Computed values

1. Pt$_{6}$Ga$_{2}$Al$_{7}$ [R-3]: r2SCAN meta-GGA mass density 10.35 g cm⁻³, formation energy with respect to competing phases 11 meV/atom, energy of cohesion 5.31 eV per atom, Fermi-level density of states 0.17 per eV per atom
2. double perovskite Sr$_{2}$AlTaO$_{6}$: r2SCAN meta-GGA mass density 6.74 g cm⁻³, formation energy with respect to competing phases -55 meV/atom, energy of cohesion 6.59 eV per atom
3. CaLaNi$_{10}$ [P6/mmm]: r2SCAN meta-GGA mass density 7.74 g cm⁻³, formation energy with respect to competing phases -3 meV/atom, energy of cohesion 4.54 eV per atom, Fermi-level density of states 0.76 per eV per atom
4. ScWF$_{6}$ [Fm-3m]: r2SCAN meta-GGA mass density 4.24 g cm⁻³, formation energy with respect to competing phases 167 meV/atom, energy of cohesion 5.38 eV per atom